DFT results

| compound | space group | case | functional | remark | γ_surf [J/m²] | observed |
|---|---|---|---|---|---|---|
| BeIn2O4 | Pnma | (201)-oriented surface | DFT-r2SCAN | - | 1.47 | - |
| Tl6SiCS7 | R3 | (0001) surface | r²SCAN+rVV10 | may be polar | 0.29 | - |
| Ba2CaCu2Si2 | R-3m | (0001) surface | r²SCAN+rVV10 | - | 0.31 | - |
| HgIn6Te4 | P-1 | (10-2)-oriented surface | r²SCAN+rVV10 | - | 0.43 | - |
| NdTaO4 | P2_1/c | (100)-oriented surface | DFT-r2SCAN | - | 1.01 | - |
| MnTiN2 | Pna2_1 | (110)-oriented surface | DFT-r2SCAN | may be polar | 1.67 | - |
| TaMo5HTe6I2 | P3_1 | (20-21)-oriented surface | DFT-r2SCAN | - | 0.34 | - |
| WZ InAs | - | (10-10)-oriented surface | r²SCAN+rVV10 | - | 0.61 | InAs (F-43m): surface energy 0.43 J/m² (single crystal, (110) face, indentation) |
| BaAl2Te4 | P2/m | (012) surface | r²SCAN+rVV10 | - | 0.43 | - |
| LaOsIrB2 | Fdd2 | (101)-oriented surface | DFT-r2SCAN | - | 1.94 | - |
| wurtzite LiF | - | (10-10)-oriented surface | DFT-r2SCAN | - | 0.57 | LiF (Fm-3m): surface energy 0.34 J/m² (single crystal) |
| Ag2CdSnSe2S2 | C2 | (001) surface | r²SCAN+rVV10 | - | 0.57 | - |
| ZnFe3Ga28N32 | P3m1 | (0001) surface | DFT-PBEsol | - | 2.06 | - |
| La3SmNi4 | Pm | (201)-oriented surface, treated as non-magnetic | DFT-r2SCAN | - | 0.93 | - |
| TaNbAuN | Cmcm | (011)-oriented surface | DFT-r2SCAN | - | 2.01 | - |
| Na15Mg4Al7Sn4O30 | C2 | (010) surface | DFT-r2SCAN | may be polar | 1.47 | - |